CsLuCdSe₃ (No. 63) by PBEsol → formation energy -1.3 eV per atom
AgLi₈ (No. 139) by PBEsol → formation energy -0.1 eV per atom
Nb3SnS5Se3 (P3m1) by r²SCAN+rVV10 → formation energy -0.9 eV per atom
Mo3Ru2Ni (P-6m2) by PET-OMat-S (machine-learned potential) → formation energy 0.1 eV per atom
Ti₃Rh₅Al₄ (No. 25) by PBEsol → formation energy -0.8 eV per atom
AgCuSe₂ (No. 14) by LAK (remark: doubtful: it includes the strain energy of another functional's geometry) → formation energy -0.1 eV per atom
Sr₂MgPd₄Sb₃ (No. 115) by LDA (remark: doubtful: it includes the strain energy of another functional's geometry) → formation energy -0.8 eV per atom
Sc4RhLi2Ga (R-3m) by MACE-MPA-0 (machine-learned potential) → formation energy -0.4 eV per atom